First-principles data

formula; symmetry; theory; result
C14H15Br2NO; P-1; r²SCAN+rVV10; "per-atom electron population of the occupied N(2p) states 3.4; normalized first moment of the occupied N 2p projected density of states about the VBM -4.82 eV; per-atom electron population of the occupied Br(4p) states 5.0; normalized first moment of the occupied Br 4p projected density of states about the VBM -2.51 eV"
C15H17ClO; P2_1; r²SCAN+rVV10; "per-atom electron population of the occupied C(2p) states 2.9; normalized first moment of the occupied C 2p projected density of states about the VBM -4.51 eV; per-atom electron population of the occupied H(1s) states 0.7; normalized first moment of the occupied H 1s projected density of states about the VBM -4.91 eV; per-atom electron population of the occupied O(2p) states 4.6; normalized first moment of the occupied O 2p projected density of states about the VBM -3.09 eV"
Zr5CP3; P63/mcm; r2SCAN; "per-atom electron population of the occupied Zr(4d) states 3.1; normalized first moment of the occupied Zr 4d projected density of states about EF -2.94 eV; per-atom electron population of the occupied C(2p) states 3.2; normalized first moment of the occupied C 2p projected density of states about EF -3.25 eV; per-atom electron population of the occupied P(3p) states 3.7; normalized first moment of the occupied P 3p projected density of states about EF -4.32 eV"
Hf3Sc5N8; R-3m; r2SCAN; "per-atom electron population of the occupied Sc(3d) states 1.5; normalized first moment of the occupied Sc 3d projected density of states about EF -4.14 eV; per-atom electron population of the occupied Hf(5d) states 2.2; normalized first moment of the occupied Hf 5d projected density of states about EF -4.83 eV; per-atom electron population of the occupied N(2p) states 4.2; normalized first moment of the occupied N 2p projected density of states about EF -4.77 eV"
Ta2Ti3B6; Cmmm; r2SCAN; "per-atom electron population of the occupied Ti(3d) states 2.8; normalized first moment of the occupied Ti 3d projected density of states about EF -2.18 eV; per-atom electron population of the occupied Ta(5d) states 3.9; normalized first moment of the occupied Ta 5d projected density of states about EF -2.86 eV; per-atom electron population of the occupied B(2p) states 2.6; normalized first moment of the occupied B 2p projected density of states about EF -4.22 eV"
Au2La; I4_1/amd; r2SCAN; "per-atom electron population of the occupied La(5d) states 2.1; normalized first moment of the occupied La 5d projected density of states about EF -2.81 eV; per-atom electron population of the occupied La(4f) states 0.2; normalized first moment of the occupied La 4f projected density of states about EF -2.66 eV; per-atom electron population of the occupied Au(5d) states 9.6; normalized first moment of the occupied Au 5d projected density of states about EF -4.87 eV"
URbO3Br; P2_1/m; r2SCAN; "per-atom electron population of the occupied Rb(4p) states 6.0; normalized first moment of the occupied Rb 4p projected density of states about the VBM -8.98 eV; per-atom electron population of the occupied U(6d) states 1.7; normalized first moment of the occupied U 6d projected density of states about the VBM -3.34 eV; per-atom electron population of the occupied U(5f) states 2.6; normalized first moment of the occupied U 5f projected density of states about the VBM -1.96 eV"
CuRh2Ta; P4/mmm; r2SCAN; "per-atom electron population of the occupied Ta(5d) states 3.8; normalized first moment of the occupied Ta 5d projected density of states about EF -4.01 eV; per-atom electron population of the occupied Rh(4d) states 8.3; normalized first moment of the occupied Rh 4d projected density of states about EF -3.44 eV; per-atom electron population of the occupied Cu(3d) states 9.7; normalized first moment of the occupied Cu 3d projected density of states about EF -3.41 eV"
Y5CuGa4; P4/mmm; r2SCAN; "per-atom electron population of the occupied Ga(4p) states 2.2; normalized first moment of the occupied Ga 4p projected density of states about EF -2.13 eV"
Sn4In7Sr; P-1; r2SCAN; "per-atom electron population of the occupied In(5s) states 1.3; normalized first moment of the occupied In 5s projected density of states about EF -4.99 eV; per-atom electron population of the occupied In(5p) states 1.8; normalized first moment of the occupied In 5p projected density of states about EF -3.41 eV; per-atom electron population of the occupied Sn(5s) states 1.5; normalized first moment of the occupied Sn 5s projected density of states about EF -6.91 eV"
Cs2Rb2RhO4; C2/m; r2SCAN; "per-atom electron population of the occupied Cs(5p) states 5.9; normalized first moment of the occupied Cs 5p projected density of states about the VBM -8.56 eV; per-atom electron population of the occupied Rb(4p) states 5.9; normalized first moment of the occupied Rb 4p projected density of states about the VBM -10.81 eV; per-atom electron population of the occupied Rh(4d) states 7.0; normalized first moment of the occupied Rh 4d projected density of states about the VBM -3.28 eV"
Sn6Au5Ag; C2/m; r2SCAN; "per-atom electron population of the occupied Ag(4d) states 9.8; normalized first moment of the occupied Ag 4d projected density of states about EF -4.90 eV; per-atom electron population of the occupied Au(5d) states 9.6; normalized first moment of the occupied Au 5d projected density of states about EF -4.91 eV; per-atom electron population of the occupied Sn(5s) states 1.7; normalized first moment of the occupied Sn 5s projected density of states about EF -7.01 eV"